Calculated properties

DFT (r2SCAN) run on Ca3Ga3Si2 (Cmcm) finished: worst-axis resistivity scaling figure of merit ρ0 × λ = 74.6 ×10⁻¹⁶ Ω m²
r2SCAN+U run on MnSrRb2F6 (Fm-3m, No. 225) finished: effective density of states for holes at room temperature = 1.3e+21 cm^-3, VB1–VB2 splitting in the spin channel of the VBM = 0.00 eV
DFT (r2SCAN) run on Sc4CSb2N (P-3m1, No. 164) finished: absorption cross section per unit volume of a small sphere in water from 400 to 700 nm = 21 μm²/μm³, absorption cross section per unit volume of a small sphere in water from 700 to 1350 nm = 3.7 μm²/μm³
hybrid DFT (HSE06) run on SnK2AsO (P21/m, No. 11) finished: calculated band gap in the presence of spin-orbit coupling = 0.00 eV